Simulation summary

crystal; space group; system; functional; result
InSbTe; Pnma; temperature: 600, doping: 19; r2SCAN meta-GGA; "n-type complexity factor N_v*K* at 600 K and n = 10¹⁹ cm⁻³ 4.7; n-type PF_best/PF_worst at 600 K and the optimal doping for the best axis 6.0; N_v*K* for 10¹⁹ holes/cm³ at T = 600 K 4.0; thermoelectric power factor (PF) anisotropy ratio, best/worst axis, with hole doping optimised for the best axis (T = 600 K) 10.4"
ZnPbP8; P4/nmm; temperature: 600, doping: 19; r2SCAN meta-GGA; "n-type complexity factor N_v*K* at 600 K and n = 10¹⁹ cm⁻³ 1.7; n-type PF_best/PF_worst at 600 K and the optimal doping for the best axis 1.8; N_v*K* for 10¹⁹ holes/cm³ at T = 600 K 5.4; thermoelectric power factor (PF) anisotropy ratio, best/worst axis, with hole doping optimised for the best axis (T = 600 K) 2.0; two-signed Seebeck coefficient at 600 K -56 uV/K"
Cd4Sb4AsP3; C2; temperature: 600, doping: 19; r2SCAN meta-GGA; "n-type complexity factor N_v*K* at 600 K and n = 10¹⁹ cm⁻³ 1.9; n-type PF_best/PF_worst at 600 K and the optimal doping for the best axis 6.7; N_v*K* for 10¹⁹ holes/cm³ at T = 600 K 1.6; thermoelectric power factor (PF) anisotropy ratio, best/worst axis, with hole doping optimised for the best axis (T = 600 K) 1.8"